DFT results

Calculations on an O atom (neighbours Ga at 1.84 Å (which has 4 O), Zn at 2.00 Å (4 O), In at 2.09 Å (4 O); 2.84 Å from the defect) at an O vacancy (charge +1; the missing O was bonded to 2 In and 1 Ga; nearest metals In at 1.7 Å, Ga at 1.9 Å, In at 2.3 Å, Ga at 3.7 Å and Ga at 3.7 Å) in amorphous InGaZnO4 with HSE06 on r2SCAN geometries (remark: a learned potential made the glass; this form is never the stable one in HSE06) yield a s-orbital spin population in the atom's PAW sphere of 0.002 electrons and an atomic p spin population (PAW sphere) of 0.041 electrons.